Calculated properties

Within TPSS, Hf substituting for Y in YSeH (P-6m2) (under +0.5% of biaxial strain in the (0001) plane (on the ordered crystal's own axes), 1 in 8) (remark: doubtful: it includes the strain energy of another functional's geometry) is found to have a substitution energy of 2.80 eV.

Hg substituting for Al in InGa2AlO6 (R3) (1 in 4) was studied in revPBE (remark: doubtful: it includes the strain energy of another functional's geometry), where its substitution energy equals 7.88 eV.

An aluminum-for-carbon substitution (Al_C) in FeCSe₃ (R-3c) (1-in-6 replacement) was studied in GGA-PBEsol, where its substitution energy equals -2.97 eV.

An antimony-for-tellurium substitution (Sb_Te) (site 1 of 3) in Cd₅Hg₂SeTe₆ (Imm2) (1-in-12 replacement) was studied in MACE-MPA-0 (machine-learned potential), where its substitution energy equals 1.02 eV.